the gas-phase ligand exchange NiCl2 + Si(CH3)3(N(CH3)2) → Ni(N(CH3)2)Cl + SiCl(CH3)3 was studied in r2SCAN-D4//ωB97X-D3(BJ) (remark: not checked against measurements), where its enthalpy of reaction at 298 K equals -10.4 kJ/mol.
the formation of Ti(SiHCl2)Cl3 from TiCl4 and SiHCl via gas-phase insertion was studied in PBE0-D3(BJ)//ωB97X-D3(BJ) (remark: the same calculation in ωB97M-V missed its lab check on transition metals' reaction enthalpies), where its enthalpy of reaction at 298 K equals -138.1 kJ/mol.
Within PBE0-D3(BJ)//ωB97X-D3(BJ), the gas-phase abstraction SiH3N(CH3)2 + CF3 → SiH2N(CH3)2 + CHF3 is found to have an enthalpy of reaction at 298 K of -73.0 kJ/mol.
the gas-phase ligand-exchange reaction Rh(acac)(1,5-cod) + SiCl4 → Rh(1,5-cod)Cl + SiCl3OC(CH3)(CHC(CH3)(O)) (acac: acetylacetonate, cod: 1,5-cyclooctadiene) was studied in r2SCAN-D4//ωB97X-D3(BJ) (remark: not checked against measurements), where its enthalpy of reaction at 298 K equals 75.6 kJ/mol.
Within ωB97M-V//ωB97X-D3(BJ), the gas-phase ligand exchange Ni(CH2CHCH2)Cp + Al(N(CH3)2)3 → Ni(N(CH3)2)Cp + Al(CH2CHCH2)(N(CH3)2)2 (remark: not checked against measurements) is found to have an enthalpy of reaction at 298 K of 116.0 kJ/mol, a ΔGr at 1 bar and 100 °C of 95.9 kJ/mol, a ΔGr at 1 bar and 200 °C of 91.3 kJ/mol, a ΔGr at 1 bar and 300 °C of 86.8 kJ/mol and a ΔGr at 1 bar and 400 °C of 82.4 kJ/mol.
Within CCSD(T)//ωB97X-D3(BJ), the gas-phase insertion SiCl(CH3)3 + SiF2 → CH3Si(CH3)2SiClF2 is found to have an enthalpy of reaction at 298 K of -121.1 kJ/mol.
Within PBE0-D3(BJ)//ωB97X-D3(BJ), the gas-phase abstraction Rh(Me-amd)(CO)2 + Br → Rh(CH3NC(CH2)NCH3)(CO)2 + HBr (Me-amd: N,N'-dimethylacetamidinate) (remark: the same calculation in ωB97M-V missed its lab check on transition metals' reaction enthalpies) is found to have an enthalpy of reaction at 298 K of 30.0 kJ/mol.
the gas-phase protolysis Al(CH3CH(CH3)O)(CH3)2 + CH3C(O)OH → Al(CH3CH(CH3)O)(CH3C(O)O)(CH3) + CH4 was studied in PW6B95-D3(BJ)//ωB97X-D3(BJ), where its enthalpy of reaction at 298 K equals -217.1 kJ/mol.